DFT results

crystal	space group	system	functional	remark	top optical phonon [cm⁻¹]
VF5	P4/n	at 1.5 GPa	HSE06+D3	without LO-TO splitting	816